Simulation summary

HSE06 on r²SCAN geometries run on low-density a-InGaZnO₄ (ρ = 4.75 g/cm³), Zn atom (bonded to 4 O; 3.13 Å from the defect) at an O vacancy (charge 0; the missing O was bonded to 3 In; nearest metals In at 1.7 Å, In at 1.9 Å, In at 2.0 Å, Zn at 3.1 Å and Zn at 3.4 Å) (remark: such values missed their lab check; a learned potential made the glass) finished: ⁶⁷Zn quadrupolar coupling constant C_Q = 28.6 MHz